Calculated properties

CrGe2 (Pnma), (001) surface, 4.1 Å film / HSE06 (remark: doubtful: it includes the strain energy of another functional's geometry) / γ_surf 0.66 J m⁻²
(0001) CrCo3 surface (P6_3/mmc), thickness t = 7.8 Å / LDA (remark: doubtful) / work function 5.43 eV
(10-10) Ti3Co2Cu3 surface (P-62m), thickness t = 5.6 Å / r²SCAN+rVV10 / work function 4.05 eV
BaSrPbS4 (P21/m) / SCAN+rVV10 (remark: doubtful: it includes the strain energy of another functional's geometry) / formation energy from the elements -1.47 eV per atom
(001) hafnium monoboride surface (Cmcm), thickness t = 6.4 Å / optB86b-vdW (remark: doubtful: it includes the strain energy of another functional's geometry) / γ_surf 3.04 J m⁻²
(100) MnFe3Co surface (Cmmm), thickness t = 7.9 Å / PET-OMat-S (machine-learned potential) / γ_surf 2.44 J m⁻²
Ta3NbV (C2/m), W substituting for Ta (next to 2 Nb, 8 Ta and 4 V), 8.33% W / vdW-DF2 (remark: doubtful: the k-mesh, or the interpolation on it, may be too coarse) / DOS near EF (about ±0.4 eV) 1.359 states/eV per atom
(10-10) BaPdAg2In4 surface (R-3m), thickness t = 4.0 Å / optPBE-vdW / work function 3.88 eV
(11-20) Fe5Ge surface (P-3m1), thickness t = 4.0 Å / HSE06 (remark: doubtful: it includes the strain energy of another functional's geometry) / γ_surf 1.71 J m⁻²
Ti10Ge7 (P-31m), Ta(Ti) defect (site 2 of 3), 1 out of 20 / HSE03 / DOS near EF (about ±0.4 eV) 0.532 states/eV per atom
Ca2HgI4 (R-3m), two-dimensional (2D) nanosheet, number of layers: 1 / HSE06 / CBM effective mass 0.56 m_e
(100) RbLi2F3 surface (I4/mmm), thickness t = 3.9 Å / r²SCAN+D3(BJ)-ATM / computed bandgap energy 6.67 eV
YScIn2N4 (P4mm), (110) surface, 11.7 Å film / PBEsol / computed bandgap energy 0.76 eV
(010) SrAgAl2Si surface (Imm2), thickness t = 10.9 Å / r2SCAN / γ_surf 0.94 J m⁻²
iron monoaluminide (Pm-3m), Pt(Fe) defect, 12.5% Pt doping / PBEsol+DMFT (remark: doubtful: the result may owe much to the strain of another method's geometry) / largest paramagnetic-state d-shell local moment at long times 0.812 Bohr magnetons / largest instantaneous d-shell magnetic moment 1.830 Bohr magnetons
K3CrH6 (Fm-3m), (110) surface, 8.9 Å film / MACE-MPA-0 (machine-learned potential) / γ_surf 0.43 J m⁻²